Calculated properties

Q: What does r2SCAN+rVV10//rev-vdW-DF2 give for SiBr2CH3 on the Si-terminated (110) surface of Mo5Si3 (remark: the same calculation in rev-vdW-DF2 missed its lab check)?
A: The formation energy referenced to gas-phase CH4, SiH4, HBr and H2 is -2.62 eV.

Task: estimate the LAK on r2SCAN geometries result for an O atom (bonded to 1 In, 2 Ga and 1 Zn; 3.95 Å from the defect) at interstitial H (charge +1; as a hydroxyl; nearest metals Zn at 2.4 Å, Ga at 2.7 Å, Zn at 2.8 Å, Ga at 2.8 Å and Zn at 2.9 Å) in low-density a-InGaZnO4 model with ρ = 5.53 g·cm⁻³ (remark: such values missed their lab check; a learned potential made the glass; the sign means little, as η is near 1).
Answer: ¹⁷O quadrupolar coupling constant C_Q 1.71 MHz